Computed values

LDA predicts that Al4Se3S2 [C2/m] (remark: doubtful: it includes the strain energy of another functional's geometry) has a formation energy from the elements of -0.8 eV atom⁻¹.

PBEsol gives tetragonal Na2ScGaS4 [#82] a formation energy from the elements of -1.2 eV atom⁻¹.

SevenNet-0 (machine-learned potential) predicts that hexagonal NbCu2Al [#194] has a GH of 37.08 GPa, a Young's modulus E in the Hill approximation of 103.0 GPa, an elastic modulus C11 of 205.0 GPa, an elastic modulus C12 of 149.8 GPa, an elastic modulus C13 of 113.4 GPa and an elastic modulus C33 of 220.2 GPa.

PBEsol+DMFT predicts that B2 ruthenium monoaluminide has a largest long-lived d-shell local moment in the paramagnetic state of 0.137 μ_B, a largest instantaneous d-shell magnetic moment of 1.410 μ_B and a ratio of the quasiparticle effective mass to the band mass of 1.211.